Simulation summary

| Crystal | Symmetry | Case | Functional | Remark | Result |
|---|---|---|---|---|---|
| SnMe(NMe2)3 adsorbed on α-cristobalite SiO2(101) with 4.9 single silanols per nm² | - | molecular adsorption, coverage 0.61 nm⁻² | r²SCAN+rVV10 | this method missed its lab check | energy of adsorption, negative when adsorption is favorable -1.43 eV |
| the aqueous equilibrium [Fe(H2O)6]³⁺ + NH3 ⇌ [Fe(NH3)(H2O)5]³⁺ + H2O | - | - | PBE0-D3(BJ)/SMD//B3LYP-D4 with no outer waters | the same calculation in ωB97M-V/SMD missed its lab check; the method's mean absolute error on like measurements is 8.8 log units | log10 K_assoc at T = 25 °C 8.0 |
| cubic-phase TaN (100) surface, bare before adsorption, with 2.6 × 10¹⁴ F atoms/cm² adsorbed | - | A = 0.77 nm² per surface cell | r²SCAN+rVV10 | the starting surface has a lower form | mean QTAIM (Bader) atomic charge in the starting surface, surface Ta subsequently bonded to 1 added F 1.90 e; average Bader charge on surface Ta atoms with 1 added F, after surface modification 2.31 e; average initial length of the Ta–N back bonds left unbroken by the modification, for surface Ta atoms that bond to 1 added F 2.189 angstrom; final mean length of surviving Ta–N back bonds at surface Ta coordinated by 1 added F 2.225 angstrom |
| Mo(110) with half a monolayer of O adsorbed at three-fold hollows in a (2×1) pattern | - | C atom (bonded to 3 H and N; one of 8 alike) of intact adsorbed Hf(NMe2)4, 0.89 nm⁻² coverage | PBEsol ΔSCF on r²SCAN+rVV10 geometries | not checked against measurements; partly dissociated, with a bond stretched by over 18%; at best metastable, as a reacted form is lower; the hole is probably overscreened in this small cell; a charge-transfer final state, so the main line may lie higher | C 1s core-level shift relative to C bonded to 3 H and N in gas-phase Hf(NMe2)4 (adsorbate-free surface's work function added) 0.32 eV |
| In-Ga-O in the amorphous phase (In:Ga at. ratio 3:1) | - | Ga atom (neighbours O at 1.80, 1.85, 1.88 and 1.89 Å; nearest metal In at 2.96 Å; 2.99 Å from the defect) at an O vacancy (charge +2; the missing O was bonded to 2 In and 1 Ga; nearest metals In at 2.4 Å, In at 2.5 Å, Ga at 3.0 Å, In at 3.2 Å and Ga at 3.4 Å) | r²SCAN ΔSCF | not checked against measurements; a learned potential made the glass; without the cell's charged background, about 0.2 eV higher per unit of positive charge | Ga 2p XPS binding energy shift vs. the mean over Ga atoms in the defect-free film 0.16 eV |
| bare β-Si3N4(0001) | - | band of the C-H stretch of CH3 bonded to C (the highest in wavenumber of 3 such; one mode per cell) at the reacting site after the step Hf(NEtMe)4 → Hf(NEtMe)3* + NEtMe*, 1.5 nm² cell | GGA-PBEsol | such values missed their lab check in r2SCAN+rVV10; the product may have lower forms | harmonic wavenumber 3045 cm-1 |
| ZrZn | Pm-3m | - | r²SCAN+rVV10//rev-vdW-DF2 | not checked against measurements | ΔGf(200 °C), harmonic approximation -0.313 eV atom⁻¹; ΔGf(300 °C), harmonic approximation -0.308 eV atom⁻¹; ΔGf(400 °C), harmonic approximation -0.303 eV atom⁻¹ |
| amorphous InGaZnO4 | - | O atom (bonded to 2 In, 1 Ga and 1 Zn; 2.83 Å from the defect) at interstitial H (charge -1; as H on metal; nearest metals In at 1.9 Å, In at 1.9 Å, Ga at 2.8 Å, Ga at 2.8 Å and Zn at 3.2 Å) | r²SCAN | not checked against measurements; a learned potential made the glass; usually not the lowest form at this charge; includes a lasting rearrangement of the glass; without the cell's charged background, about 0.2 eV higher per unit of positive charge; with the core hole its sign may differ | O 1s binding energy shift without final-state effects, relative to the O average in the defect-free film -0.14 eV; ΔEB(O 1s, initial state) with respect to the same site in the defect-free cell 0.20 eV |
| AuMg3 | P63cm | r2SCAN-relaxed structure | r²SCAN + Boltzmann transport with a constant mean free path | not checked against measurements | transverse orbital magnetoresistance Δρ/ρ at Bλ = 100 T nm (averaged over three axes) 8.5 %; transverse orbital magnetoresistance Δρ/ρ at Bλ = 1000 T nm (averaged over three axes) 110 %; longitudinal orbital magnetoresistance Δρ/ρ at Bℓ = 100 T nm, averaged over three axes 4.7 %; longitudinal orbital magnetoresistance Δρ/ρ at Bℓ = 1000 T nm, averaged over three axes 40 % |
| aqueous cleavage of the Si-O bond of SiF3-OB(OH)3⁻ (a cluster model of borosilicate glass) by HF with H3O⁺ | - | 3 additional explicit water molecules, 1 M preassociated etchant, associative pathway | r²SCAN-D4/SMD//B3LYP-D4 | this method missed its lab check; the change with temperature is unreliable | log10 of the per-bond transition state theory rate in s⁻¹ at 80 °C with 1 M preformed etchant complex 8.5 |
| clean Si(001)-2×1 terminated by a monolayer of Ge | - | reaction Si2H6(g) → Si2H5* + H* (dissociative adsorption) at the two atoms of one dimer (bare Ge and bare Ge), lateral cell area of 2.36 nm² | HSE06-D3(BJ)//r²SCAN+rVV10 | r2SCAN+rVV10 missed its lab check on barriers | surface reaction barrier from the adsorbed reactant, E_act 0.58 eV; transition-state energy relative to the separated reactants -0.16 eV; energy barrier of the reverse step 1.85 eV; overall activation energy, largest rise from any state to a later one 0.58 eV |
| Pca21-phase HfO2 with scandium on 6.25% of its cation sites, 1.56% of its O sites vacant to compensate and a further 1.56% vacant without compensation | - | zero pressure, single Hf30Sc2O62 SQS realization, uniform (no nucleation or domain walls) switching via Pbcm with through-plane O displacement past the cations | LDA | not checked against measurements | polarization switching barrier 160.3 meV per formula unit; reaction energy of polarization switching, E_final − E_initial, without dopant rearrangement 11.7 meV per formula unit; half the switched polarization along c 66.9 μC cm⁻² |
| parallel bilayer of GaSe-type AlTe on InSe in AbbA CaaC stacking | - | sites labeled bottom to top, uppercase for anions and lowercase for cations, strained to the same lattice parameter | LDA | not checked against measurements | relative stacking energy (AbbA BccB set to zero) 2.05 meV per unit cell; vdW gap d_vdW (atomic plane to atomic plane) 3.090 angstrom; electrostatic potential jump from the vacuum below to the vacuum above 195.3 mV; interlayer shear mode frequency in the rigid-layer approximation 14.3 cm-1; interlayer breathing mode frequency in the rigid-layer approximation 24.9 cm-1 |
| O vacancy near the interface of monoclinic HfO2 with its (001) face on amorphous SiO2 | - | 1.7 Å into monoclinic HfO2 from interface 2, site bonded to 3 Hf | HSE | one site in one model; not converged with the cell's size; this method missed its lab check | defect level (+2/+1) measured from the valence band edge of monoclinic HfO2 4.12 eV; (+2/+1) charge transition level below the CBM of monoclinic HfO2 1.56 eV; thermodynamic transition level ε(+2/+1) relative to the valence band maximum of amorphous SiO2 4.73 eV; E_CBM(a-SiO2) − ε(+2/+1) 2.75 eV |
| Cl substituting for Ti at the coincidence interface of C54 TiSi2(001) with bcc Ta(110) | - | one solute atom every 1.18 nm², tantalum strained 1.6% and 0.2% to fit a 6:15 ratio of surface cells at 10.7° rotation, in the setting with a shortest and c longest | RPBE | not checked against measurements; an idealized interface, with no sites tried inside the Ta | minimum segregation energy over all sites, relative to a substitutional site in bulk TiSi2 (negative if bound) -3.44 eV |
| Ru(0001) (clean surface) | - | O atom (in ClMoO; bonded to Mo, and to Ru of the surface) of reacted MoOCl4 (split into ClMoO (on Ru) and 3 × Cl (on Ru)), 0.99 nm⁻² coverage | r²SCAN+rVV10 | other products may be lower | internuclear distance of the oxygen-molybdenum bond 1.78 angstrom; interatomic distance of the O-Ru bond (adsorbate to substrate) 2.07 angstrom; Δz above the uppermost heavy atom of the adsorbate-free surface 2.1 angstrom |
| Sn_4 on bare Si(100)-p(2×2) with tilted (buckled) dimers | - | most stable configuration found, no reaction with the surface | GGA-PBEsol | the same calculation in r2SCAN+rVV10 missed its lab check; the flat form isn't level | reaction energy for dissociation into adsorbed fragments of 2 and 2 atoms 0.18 eV |
| gaseous Se(OH) | - | name: hydroxoselenium | binary-encounter-Bethe (BEB) theory on Hartree-Fock orbitals with an ωB97M-V threshold | not checked against measurements | total electron ionization cross section at 70 eV 5.68 Å²; total electron ionization cross section at 100 eV 5.47 Å²; total electron ionization cross section at 200 eV 4.30 Å²; total electron ionization cross section at 500 eV 2.52 Å²; total electron ionization cross section at 1000 eV 1.52 Å² |
| perovskite SrTiO3 with 1 Y and 1 Nb both substituting for Ti per 4 formula units | - | most stable configuration found, fully relaxed, P1 symmetry, pseudocubic a ≤ b ≤ c | LDA | not checked against measurements; omits the quantum motion that keeps real SrTiO3 non-polar; includes local shifts around the defects | polar displacement parallel to a averaged over titanium sites 0.111 angstrom; avg. Ti polar shift ∥ b 0.125 angstrom; c component of the average Ti polar displacement 0.063 angstrom |
| Ga-Zn-O in the amorphous phase (Ga:Zn at. ratio 1:5) | - | O atom (bonded to 1 Ga and 3 Zn at 1.91 to 2.05 Å), pristine structure from quench run 1 | LAK on r²SCAN geometries | such values missed their lab check; a learned potential made the glass | NQCC C_Q for ¹⁷O 2.89 MHz |
| 4H-SiC | P63mc | substitutional W impurity at the Si site (W_Si), 4H polytype, charge +2, on the Si site with 4 C at 1.88 to 1.89 Å, atom: W with 4 C at 1.96 Å, part of the defect | r²SCAN ΔSCF | such values missed their lab check, which had only other elements | W 4f core-level shift with respect to the tungsten interstitial in the 0 charge state 4.26 eV; initial-state component of the W 4f XPS chemical shift, referenced to the tungsten interstitial in the 0 charge state 4.45 eV; W 4f XPS shift due to final-state effects (referenced to interstitial tungsten in the 0 charge state) -0.19 eV |
| Al(NMe2)3 adsorbed on fluorinated monoclinic HfO2(-111), with 18.3 F per nm² | - | molecular adsorption, coverage 0.76 nm⁻² | r²SCAN+rVV10 | the surface is metastable, as it has a lower form; a bond of the surface opens | surface distortion energy 1.79 eV; energy cost of distorting the adsorbate from its free geometry to its adsorbed geometry 1.68 eV; adsorbate-surface interaction energy relative to the deformed fragments -5.42 eV; dispersion component of the adsorption energy from the nonlocal correlation functional -0.78 eV |
| Cu | Fm-3m | foreign Mo atom on the (111) crystal face, unreconstructed stepped (332) slab, type-B close-packed step edge with a triangular microfacet, terraces 11.7 Å across, terrace-adsorbed Mo, 7.6 Å of step per adatom | RPBE on rescaled PBEsol geometries | relaxed with another moment than this method's | atomic magnetic moment of molybdenum 3.6 μ_B |
| interstitial F at the Σ9 (221)[1-10] symmetric tilt grain boundary in CsCl-type NiAl | - | 1.35 solute atoms per nm² | r²SCAN | a lower structure may exist | shortest F–Al interatomic distance 1.81 angstrom; Q_Bader of solute F -1.03 e; grain boundary expansion relative to the clean boundary, measured along the boundary normal 0.10 angstrom |
| aqueous oxidation of the Si-Si bond of SiH3-SiH3 (a cluster model of silicon) by H2O2 with NH3 | - | 1 mol dm⁻³ preassociated etchant, 3 further water molecules treated explicitly, oxidation in more than one elementary step | ωB97M-V/SMD//B3LYP-D4 | this method missed its lab check | Δ‡G at 25 °C (greatest increase from the reactants or any preceding local minimum) 86.2 kJ/mol; log10 of the per-bond transition state theory rate in s⁻¹ at 25 °C with 1 M preformed etchant complex -2.3 |
| Ca-doped wurtzite ZnO with Ca on 41.7% of cation sites | - | σ = 0, single SQS configuration, Zn28Ca20O48 | r²SCAN | not checked against measurements | static dielectric constant in the c-plane, strain-clamped 8.57; κ33 (static, fixed strain) 12.17 |
| amorphous In-Ga oxide (In:Ga = 1:1) | - | In atom (bonded to 5 O; 2.76 Å from the defect) at interstitial H (charge -1; as a hydroxyl; nearest metals Ga at 2.3 Å, In at 2.5 Å, In at 2.8 Å, In at 3.1 Å and In at 3.4 Å) | r²SCAN | such values missed their lab check, which had only other elements; a learned potential made the glass; metals trap two of the electrons, and in HSE06 such forms are almost never as stable as charge +1; includes a lasting rearrangement of the glass | ¹¹⁵In quadrupole coupling C_Q (eQV_zz/h) 185 MHz; EFG asymmetry parameter η 0.64 |
| gas-phase reaction SnCl3(O2CH) → SnHCl3 + CO2 | - | - | PBE0-D3(BJ) | not checked against measurements | enthalpy of activation, ΔH‡, at T = 298 K for one step 160.1 kJ/mol; one-step activation entropy at 298 K and 1 bar 0 J/(mol K) |
| Mn single atom + 21.8° 5/7 tilt GB (N-N bonds) in free-standing h-BN monolayer | - | - | rev-vdW-DF2 on r²SCAN+rVV10 geometries | not checked against measurements; a trap on the path costs more to leave; from below, a trap on the path costs more to leave | out-of-plane diffusion barrier across the sheet from the top side, from the landing site 0.97 eV; activation energy for passing through the sheet from below, starting from the landing site 0.91 eV |
| C3H6NO3⁻ binding to [Fe(H2O)6]³⁺ in water to give [Fe(C3H6NO3)(H2O)4]²⁺ with release of 2 H2O | - | ligand, in any protonation state: L-serinate | r²SCAN-D4/SMD//B3LYP-D4 with 12 explicit outer waters | the same calculation in ωB97M-V/SMD missed its lab check; the method's mean absolute error on like measurements is 1.9 log units | log10 K_assoc at T = 25 °C 13.8 |
| gas-phase DEA channel CoF(OH) + e⁻ → CoF + OH⁻ | - | - | CCSD(T)//ωB97X-D3(BJ) | not checked against measurements; a ground state's spin is unsure | thermochemical threshold at 0 K 2.66 eV |
| gas-phase protolysis Ti(N(CH3)2)4 + HCOOH → Ti(N(CH3)2)3(HCOO) + HN(CH3)2 | - | - | PBE0-D3(BJ)//ωB97X-D3(BJ) | the same calculation in ωB97M-V missed its lab check on transition metals' reaction enthalpies | enthalpy change of the reaction at 298 K -75.3 kJ/mol |